Simulation summary

Formula  Space group  Case  Theory  Remark  Result
tetragonal Ca2AgCu4As3  P-4m2, No. 115  neutral Cu antisite on the As site (Cu_As) (4-fold site), simulation box of 30 atoms  HSE06  -  density of states within about 0.4 eV of the Fermi energy 0.204 states/eV per atom
hexagonal TiCoSn  P63/mmc, No. 194  -  GGA-PBEsol  -  density of states within about 0.4 eV of the Fermi energy 0.884 states/eV per atom
PtNiAl2  Fm-3m  -  r²SCAN  -  density of states within about 0.2 eV of the Fermi energy 0.376 states/eV per atom; ⟨v_F⟩ 8.217 10⁵ m/s
triclinic TiAlBr2Cl4  P-1, No. 2  -  r²SCAN  doubtful: the cells may differ in a second way, such as a distortion that only some of them made, so their differences needn't come from the stated change  enthalpy of mixing ΔH_mix from the R-3 end members TiAlBr6 and TiAlCl6 -7.248 meV per atom
SnSi6CGe6  P1  neutral Ge vacancy (site 2 of 6), 28-atom cell, from the pure elements  GGA-PBEsol  doubtful: it relaxed to a cell whose proportions differ from the given one's by over 8%  defect formation energy 2.56 eV
tetragonal Li2ZnHfS4  P-42m, No. 111  -  GGA-PBEsol  -  average high-frequency dielectric constant 4.944; directionally averaged long-wavelength refractive index 2.224; birefringence (n_e − n_o) -0.183
orthorhombic AgCu9  Cmmm, No. 65  (100) facet, 7.3 Å slab  r²SCAN  doubtful: the k-mesh, or the interpolation on it, may be too coarse  density of states within about 0.2 eV of the Fermi energy 0.292 states/eV per atom
monoclinic K2IrO4  C2/m, No. 12  (001) facet, 17.4 Å slab  BEEF-vdW  doubtful: the run may have ended in a false, metastable or unconverged electronic or spin state  vacuum work function 3.26 eV
BaMgZn2Ga2  P-3m1  Al substituting for Zn, 1 in 18  HSE06  -  substitutional energy 0.05 eV
tetragonal BaCrNiAs2  I-4m2, No. 119  neutral vacant Ba site (Va_Ba), simulation box of 25 atoms  rVV10  -  density of states within about 0.4 eV of the Fermi energy 0.507 states/eV per atom; spin polarisation in the vicinity of the Fermi level 19.60 %; total magnetization of the cell 7.782 Bohr magnetons; maximum local spin moment 1.984 Bohr magnetons
triclinic ordered WSnTe0.5S3.5  P1, No. 1  -  r2SCAN+rVV10  -  formation energy -0.37 eV per atom
tetragonal praseodymium oxytelluride  I4/mmm, No. 139  (101) facet, 3.8 Å slab  GGA-PBEsol  -  density of states within about 0.2 eV of the Fermi energy 2.508 states/eV per atom; spin polarisation in the vicinity of the Fermi level 100 %; maximum local spin moment 1.840 Bohr magnetons
rhombohedral Co2PdNi4  R3m, No. 160  (11-20) facet, 3.8 Å slab  GGA-PBEsol  -  vacuum work function 4.65 eV
titanite-type CaGe2O5  C2/c  V substituting for Ge (6-fold site), 1 in 8  HSE06  -  unit cell dimension a 6.593 angstrom; b-axis length 8.795 angstrom; unit-cell parameter c 6.936 angstrom; average distance from the impurity site to the 6 nearest atoms 1.932 angstrom; relative variation of the volume per atom 0.678 %
W2RuNi  -  (100) film, about 8 Å thick ({110} on the underlying tetragonal axes), with Ir for the outermost Ni  HSE06  -  density of states within about 0.2 eV of the Fermi energy 0.710 states/eV per atom
rhombohedral Ti2InN  R3m, No. 160  neutral vacant In site (Va_In), simulation box of 28 atoms  r²SCAN  -  average outward relaxation of the first-neighbor shell around the defect -0.038 angstrom; greatest distance moved by any host atom 0.112 angstrom